First-principles data

hexagonal Zn3Ir2Ti3 [#189], (10-10) face, 12.0 Å film; PBEsol; surface energy per unit area: 2.4 J/m2
monoclinic TiZrHf2Se8 [#12], 2D form, 2 layers; LDA; IP: 5.6 eV